| Compound | Symmetry | Theory | Remark | Result |
|---|---|---|---|---|
| HfMo2O5 | C2/c | DFT-r2SCAN | - | max. atomic moment 0.83 μB; saturation magnetisation μ_0M_s 0.00 T; energy by which FM order is favored over the best competing order -117 meV per magnetic atom |
| Ni2ZrO5 | P1 | r2SCAN+U | - | max. atomic moment 1.58 μB; saturation magnetisation μ_0M_s 0.28 T; energy by which FM order is favored over the best competing order 20 meV per magnetic atom |
| CoTe | P4/nmm | r2SCAN+rVV10 | - | max. atomic moment 1.57 μB; saturation magnetisation μ_0M_s 0.00 T; abs(P(EF)) 0.00 %; energy by which FM order is favored over the best competing order -23.1 meV per magnetic atom |
| YbNbSiO5 | P-1 | DFT-r2SCAN | the magnetic order is undecided | max. atomic moment 0.61 μB; saturation magnetisation μ_0M_s 0.00 T; abs(P(EF)) 0.00 %; energy by which FM order is favored over the best competing order -0.3 meV per magnetic atom |
| Th2MnCoC2H2 | P42/mnm | DFT-r2SCAN | - | max. atomic moment 1.79 μB |
| Ba3Sn3N4 | P21/c | DFT-r2SCAN | - | max. atomic moment 0.22 μB; saturation magnetisation μ_0M_s 0.00 T; abs(P(EF)) 0.00 % |
| CsFeMoO5 | P212121 | DFT-r2SCAN | - | max. atomic moment 3.47 μB; saturation magnetisation μ_0M_s 0.00 T; energy by which FM order is favored over the best competing order -350 meV per magnetic atom |
| TiPt2 | P21/m | DFT-r2SCAN | - | max. atomic moment 0.39 μB; saturation magnetisation μ_0M_s 0.00 T; abs(P(EF)) 0.00 %; energy by which FM order is favored over the best competing order -11.4 meV per magnetic atom |